Task: estimate the r2SCAN result for I1 K2 O6 Tb1 (Fm-3m).
Answer: volume per atom 14.0 Å³ per atom

Task: estimate the r2SCAN+U result for Co1 F6 Fr2 (Fm-3m).
Answer: calculated minimum direct band gap 2.25 eV and calculated energy gap including spin-orbit interaction 2.02 eV

Task: estimate the r2SCAN+U result for Cl6 In1 K2 Pu1 (P21/c).
Answer: average partial charge on potassium by Bader partitioning 0.88 e, average partial charge on indium by Bader partitioning 0.81 e, average partial charge on plutonium by Bader partitioning 2.05 e and average partial charge on chlorine by Bader partitioning -0.77 e

Task: estimate the r2SCAN result for copper thiophosphate (Cu3PS4) (P-43m).
Answer: Cu-site Vzz 5.87 ×10²¹ V/m², electric field gradient asymmetry η at the copper nucleus 0.00, magnitude of the Cu quadrupole coupling constant 31.2 MHz, highest ν_NQR(Cu) 15.6 MHz, P-site Vzz 0.00 ×10²¹ V/m² and S-site Vzz 18.7 ×10²¹ V/m²

Q: What does r2SCAN give for C5 Fe3 La4 (C2/m)?
A: The shortest C–C bond length is 1.35 Å, the dNN(Fe–C) is 1.87 Å and the dNN(La–C) is 2.54 Å.

Task: estimate the r2SCAN+U+rVV10 result for Cl4 Rb1 Ti1 (C2/c).
Answer: electron effective mass in a direction tilted 2 degrees from the c axis 2.2 mₑ, me*[010] 13 mₑ and electron effective mass at 2° from the normal to the bc plane 24 mₑ

Q: What does r2SCAN give for Au1 Ir1 Se4 (P2/m)?
A: The K/G is 1.42, the longitudinal speed of sound is 3.45 km s⁻¹, the transverse speed of sound is 2.08 km s⁻¹, the average elastic wave velocity vm is 2.30 km s⁻¹, the Debye characteristic temperature is 244 K and the minimal lattice thermal conductivity (k_min) is 0.54 W m⁻¹ K⁻¹.

Task: estimate the r2SCAN result for Mg1 O5 Sn1 Sr2 (Cmc21).
Answer: slope of Eg versus pressure 13.4 meV/GPa, calculated hydrostatic deformation potential of the gap (dE_g/dlnV) -0.80 eV and bulk modulus under hydrostatic loading 59.8 GPa